Calculated properties

Si diffusion via the O–Si⁴⁺–O path around site 32 in a-SiO₂ model E (∠Si–O–Si = 120° and 133°, strain ε = +1.5%) by HSE06 → energy change in the hop 0.400 eV, migration barrier 2.02 eV